Computed values

A neutral Br-on-Mn antisite in RbMnCl2Br [I4/mcm] (40-atom cell) was studied in DFT (LDA), where its net spin moment of the cell equals 2 μB and its largest spin moment on one atom equals 4.690 μB.
Within DFT-r2SCAN, a silver dopant on a cadmium site (AgCd) (next to 1 S and 3 Se) in Cd₅HgS₂Se₄ [P3] (site fraction 1/15) (remark: doubtful) is found to have a net spin moment of the cell of 0.500 μB and a largest spin moment on one atom of 0.074 μB.
A neutral lead antisite on the selenium site (PbSe) in Pb₂SeTe [P4/nmm] (32-atom host supercell) was studied in TPSSh (remark: doubtful), where its net spin moment of the cell equals 2 μB and its largest spin moment on one atom equals 0.424 μB.
A neutral vacancy on the nitrogen sublattice (VN) (site 1 of 5) in Ga₂Al₃N₅ [R3m] (40-atom host supercell) was studied in DFT-r2SCAN (remark: doubtful), where its net spin moment of the cell equals 0.125 μB and its largest spin moment on one atom equals 0.008 μB.
A gadolinium dopant on a zirconium site (GdZr) in t-zirconium oxide (site fraction 1/8) was studied in DFT-r2SCAN, where its net spin moment of the cell equals 6 μB and its largest spin moment on one atom equals 6.669 μB.
A bismuth dopant on a manganese site (BiMn) in manganese aluminum [Pm3̄m] (site fraction 1/16) was studied in DFT-HSE06 (remark: doubtful), where its net spin moment of the cell equals 53.95 μB.
Pb substituting for Fe in FeF3 [I41/amd] (1 in 8) was studied in DFT-PBEsol (remark: doubtful: the moment doesn't fit the electron count, so bands are partly filled on this k-mesh), where its net spin moment of the cell equals 4.244 μB and its largest spin moment on one atom equals 3.973 μB.
A tin dopant on a phosphorus site (SnP) (site 4 of 5) in In₄Al₂NP₅ [Pm] (site fraction 1/10) was studied in DFT-r2SCAN (remark: doubtful: the moment doesn't fit the electron count, so bands are partly filled on this k-mesh), where its net spin moment of the cell equals 0.556 μB and its largest spin moment on one atom equals 0.108 μB.
Within rVV10, a copper dopant on a titanium site (CuTi) in titanium trisulphide [P2₁/m] (site fraction 1/8) (remark: doubtful: the moment doesn't fit the electron count, so bands are partly filled on this k-mesh) is found to have a net spin moment of the cell of 0.546 μB and a largest spin moment on one atom of 0.072 μB.
Within DFT-r2SCAN, a neutral Ni vacancy (next to 3 As and 2 O) in NiAsO2 [P1] (32-atom cell) (remark: not the ground state) is found to have a net spin moment of the cell of 7.992 μB and a largest spin moment on one atom of 1.606 μB.
Zr substituting for Sr in cubic SrTiO3 [Pm-3m] (25% Zr) was studied in TASK (remark: doubtful: the cells may differ in a second way, such as a distortion that only some of them made, so their differences needn't come from the stated change), where its net spin moment of the cell equals 2 μB and its largest spin moment on one atom equals 0.471 μB.
A neutral vacancy on the radium sublattice (VRa) in Li₂RaSiS₄ [I4̄2m] (32-atom host supercell) was studied in DFT-r2SCAN, where its net spin moment of the cell equals 1.926 μB and its largest spin moment on one atom equals 0.129 μB.
Within DFT-r2SCAN, a sulfur dopant on a chlorine site (SCl) in Rb₂AgCrCl₆ [R3̄] (site fraction 1/18) (remark: doubtful) is found to have a net spin moment of the cell of 8 μB and a largest spin moment on one atom of 2.858 μB.
A rhodium dopant on a zinc site (RhZn) in indium gallium zinc oxide [R3m] (site fraction 1/7) was studied in DFT-r2SCAN (remark: doubtful: the moment doesn't fit the electron count, so bands are partly filled on this k-mesh), where its net spin moment of the cell equals 1.222 μB and its largest spin moment on one atom equals 0.867 μB.
Within DFT-PBEsol, a cadmium dopant on a lithium site (CdLi) (8-fold site) in Li₉NS₃ [Pm3̄m] (site fraction 1/36) is found to have a net spin moment of the cell of 1 μB and a largest spin moment on one atom of 0.100 μB.
Within r²SCAN+rVV10, a chlorine dopant on an oxygen site (ClO) (site 1 of 5) in ScAlTiO₅ [Cmc2₁] (site fraction 1/30) is found to have a net spin moment of the cell of 1 μB and a largest spin moment on one atom of 0.743 μB.
Within DFT-PBEsol, a neutral aluminum antisite on the nickel site (AlNi) (next to 3 Al and 9 Ni) in nickel monoaluminide [P3̄m1] (54-atom host supercell) (remark: doubtful) is found to have a net spin moment of the cell of 4.344 μB.
A gold dopant on a platinum site (AuPt) in PtN₂O₂ [R3̄m] (site fraction 1/7) was studied in rVV10 (remark: doubtful: the cell isn't fully relaxed), where its net spin moment of the cell equals 1 μB and its largest spin moment on one atom equals 0.361 μB.
Within DFT-r2SCAN, an arsenic dopant on an oxygen site (AsO) (site 6 of 6) in Sr₄Hf₃ZrO₁₂ [P1̄] (site fraction 1/24) is found to have a net spin moment of the cell of 1 μB and a largest spin moment on one atom of 0.434 μB.
Within DFT-r2SCAN, Bi substituting for Sc in YScO2 [R-3m] (1 in 7) (remark: doubtful: the moment doesn't fit the electron count, so bands are partly filled on this k-mesh) is found to have a net spin moment of the cell of 1.111 μB and a largest spin moment on one atom of 0.059 μB.
Within DFT (LDA), a neutral In vacancy (site 2 of 3) in In6AlSb7 [Imm2] (28-atom cell) (remark: doubtful) is found to have a net spin moment of the cell of 0.000 μB and a largest spin moment on one atom of 0.000 μB.
The neutral hydrogen interstitial (Hᵢ) in TaNbO₅ [Cc] (28-atom host supercell) was studied in MVS, where its net spin moment of the cell equals 1 μB and its largest spin moment on one atom equals 0.625 μB.
An indium dopant on a copper site (InCu) in tetragonal spinel GeCu₂O₄ (site fraction 1/8) was studied in DFT-PBEsol (remark: doubtful: it relaxed to a cell whose proportions differ from the given one's by over 8%), where its net spin moment of the cell equals 0.664 μB and its largest spin moment on one atom equals 0.573 μB.
Within DFT-PBEsol, a neutral vacancy on the palladium sublattice (VPd) in PtPdNi₂ [P4/mmm] (32-atom host supercell) (remark: doubtful) is found to have a net spin moment of the cell of 16.58 μB.
Within PBEsol+SOC, a carbon dopant on a nitrogen site (CN) (next to 1 Al and 3 Ga) in InGa₃Al₂N₆ [P31m] (site fraction 1/18) (remark: doubtful: the moment doesn't fit the electron count, so bands are partly filled on this k-mesh) is found to have a net spin moment of the cell of 0.852 μB, a largest spin moment on one atom of 0.179 μB and a largest orbital moment on one atom, in size of 0.002 μB.
A neutral vacancy on the antimony sublattice (VSb) in K₂AuSb [Cmcm] (32-atom host supercell) was studied in DD-r²SCANH, where its net spin moment of the cell equals 1 μB and its largest spin moment on one atom equals 0.036 μB.
Au substituting for Ni in Mg2NiO4 [Imma] (1 in 8) was studied in PBEsol+SOC, where its net spin moment of the cell equals 0.901 μB, its largest spin moment on one atom equals 0.297 μB and its largest orbital moment on one atom, in size equals 0.015 μB.
Li substituting for V in tetragonal LaVO4 [I41/amd] (1 in 6) was studied in DFT-PBEsol, where its net spin moment of the cell equals 4 μB and its largest spin moment on one atom equals 0.741 μB.
Within DFT-HSE06, a neutral vacancy on the germanium sublattice (VGe) in Co₃Ga₂Ge [Cmmm] (24-atom host supercell) (remark: doubtful) is found to have a net spin moment of the cell of 11.93 μB.
Within TM, a chromium dopant on a scandium site (CrSc) in delafossite ScCuO₂ [R3̄m] (site fraction 1/7) is found to have a net spin moment of the cell of 3 μB and a largest spin moment on one atom of 2.787 μB.
A neutral native nitrogen interstitial (Nᵢ) in CaB₂N₄H₁₆ [C2/m] (69-atom host supercell) was studied in r²SCAN+D3(BJ), where its net spin moment of the cell equals 1 μB and its largest spin moment on one atom equals 0.108 μB.
Within HSE06+D3(BJ), a vanadium dopant on a zirconium site in zirconium trisulphide [P2₁/m] (site fraction 1/8) is found to have a net spin moment of the cell of 1 μB and a largest spin moment on one atom of 1.271 μB.